Within HSE06, diffusion of oxygen-site fluorine via oxygen vacancies in hexagonal La2O3 (triply positive) (remark: The guest and the vacancy have formal charges of one sign, so they may repel, and be kept together only by the definition) is found to have a migration barrier (within the (0 0 1) plane) of 0.56 eV and a top of the highest hop in which the guest moves of 0.46 eV.
Interstitial boron diffusion in fluorite-type CaF2 (triply positive) was studied in HSE06 (remark: 1 of the search's elastic bands or relaxations gave no result, which could hide a lower path; this method missed its lab check), where its migration barrier (in all three dimensions) equals 0.85 eV.
He migration by the interstitial mechanism in SiO2 (α-quartz, charge 0) was studied in RPA+ on r2SCAN's orbitals (remark: this method missed its lab check), where its migration barrier (along [0 0 1]) equals 0.27 eV.
Within r2SCAN, interstitial phosphorus diffusion in rutile GeO2 (triply positive) (remark: this method missed its lab check) is found to have a migration barrier (in all three dimensions) of 3.00 eV.
Interstitial ruthenium diffusion in wurtzite AlN (doubly positive) was studied in RPA+ on r2SCAN's orbitals (remark: this method missed its lab check), where its migration barrier (within the (0 0 1) plane) equals 3.39 eV.
C migration by the vacancy mechanism in HfO2 (monoclinic, on O's site, paired with a vacancy of O, charge 0) was studied in r2SCAN (remark: this method missed its lab check), where its migration barrier (along [0 1 0]) equals 2.71 eV.
Interstitial copper diffusion in tetragonal O3SrTi (doubly positive, unpaired electrons: 1) was studied in RPA+ on HSE06's orbitals (remark: this method missed its lab check), where its migration barrier (in all three dimensions) equals 1.95 eV.
Br migration by the interstitial mechanism in BeO (space group P63mc) (wurtzite, charge -1) was studied in r2SCAN, where its migration barrier (in all three dimensions) equals 2.75 eV.
Within HSE06, interstitial nitrogen diffusion in θ-Al2O3 (triply negative) (remark: this method missed its lab check) is found to have a migration barrier (along [0 1 0]) of 1.53 eV.
Within r2SCAN on a learned potential's paths, interstitial zinc diffusion in cubic ordered ZnSe0.75S0.25 (space group P-43m, cubic) (ion charge: 2, path: the easiest) is found to have a migration barrier of 0.68 eV.
Within r2SCAN, interstitial ruthenium diffusion in zincblende AlAs (net charge 0, unpaired electrons: 2) is found to have a migration barrier (in all three dimensions) of 1.48 eV.
Within r2SCAN, interstitial iron diffusion in ordered zincblende In0.5Ga0.5As (singly positive, unpaired electrons: 3) (remark: The search reached its limit of time before it had tried every likely hop, so a lower path is likelier than usual) is found to have a migration barrier (within the (0 0 1) plane) of 0.35 eV.
Within HSE06, Cr migration by the interstitial mechanism in TiO2 (space group P42/mnm) (rutile, charge +3, unpaired electrons: 3) (remark: By the program's test, r2SCAN's top is a crossing of two electronic states, and not a smooth saddle) is found to have a migration barrier (along [0 0 1]) of 1.63 eV.
He migration by the interstitial mechanism in Ge (space group Fd-3m) (diamond-cubic, charge 0) was studied in HSE06, where its migration barrier (in all three dimensions) equals 0.60 eV.
Within r2SCAN on a learned potential's paths, oxygen vacancy hopping in orthorhombic Cu3O5Sr2 (space group Cmmm, orthorhombic) (ion charge: -2, path: the easiest) is found to have a migration barrier of 1.00 eV.
Within HSE06, Ga migration by the vacancy mechanism in ZrO2 (monoclinic, on Zr's site, paired with a vacancy of Zr, charge -5) (remark: The guest and the vacancy have formal charges of one sign, so they may repel, and be kept together only by the definition; this method missed its lab check) is found to have a migration barrier (along [0 1 0]) of 2.56 eV.
Hf migration by the interstitial mechanism in C (diamond-cubic, charge 0) was studied in HSE06 (remark: In earlier runs, with the minimum in another orientation, r2SCAN's value in the smaller cell differed from the larger cell's by 0.27 eV), where its migration barrier (in all three dimensions) equals 3.27 eV.
Interstitial phosphorus diffusion in rocksalt MgO (triply positive) was studied in HSE06 (remark: this method missed its lab check), where its migration barrier (in all three dimensions) equals 1.85 eV.
Within RPA+ on r2SCAN's orbitals, interstitial silicon diffusion in wurtzite OZn (net charge +4) (remark: this method missed its lab check) is found to have a migration barrier (within the (0 0 1) plane) of 2.64 eV.
Within r2SCAN, interstitial silver diffusion in orthorhombic F3Y (net charge 0, unpaired electrons: 1) is found to have a migration barrier (along [0 1 0]) of 0.59 eV and a upper bound on the migration barrier (in all three dimensions) of 1.15 eV.
Diffusion of silicon-site phosphorus via silicon vacancies in 3C-CSi (net charge 0, unpaired electrons: 1) was studied in r2SCAN, where its migration barrier (in all three dimensions) equals 4.47 eV and its top of the highest hop in which the guest moves equals 4.47 eV.
Within r2SCAN, B migration by the interstitial mechanism in HfZrO4 (space group Pc) (ordered ferroelectric, charge +3) is found to have a migration barrier (along [1 0 0]) of 0.84 eV, a upper bound on the migration barrier (within the (0 1 0) plane) of 1.36 eV and a upper bound on the migration barrier (in all three dimensions) of 2.67 eV.
Within RPA+ on HSE06's orbitals, interstitial calcium diffusion in zincblende InP (doubly positive) is found to have a migration barrier (in all three dimensions) of 1.35 eV.
O migration by the vacancy mechanism in Si (diamond-cubic, on Si's site, paired with a vacancy of Si, charge 0, unpaired electrons: 2) was studied in CCSD(T) embedded in RPA+ (remark: If the spin changes on the way, to 0 unpaired electrons, the barrier in r2SCAN could be as low as 1.97 eV; If the spin changes on the way, to 0 unpaired electrons, the barrier in HSE06 could be as low as 2.16 eV; In r2SCAN, in the smaller cell, this record's own spin lies at only 1.89 eV at the highest saddle of the path with 0 unpaired electrons; The program warned of gap_may_close and lost_moment; The region's orbitals weren't clearly set apart from the rest in both structures, so the two regions may not be alike; this method missed its lab check), where its migration barrier (in all three dimensions) equals 2.39 eV.